Calculated properties

crystal, case, theory, ⟨d(Si–N)⟩ over 4 N neighbors of the defect Si [Å]
2H-aluminum nitride, "scandium–silicon defect pair (Sc(Al)–Si(Al)), C1 geometry, q = +1", PBEsol at r²SCAN's lattice, 1.773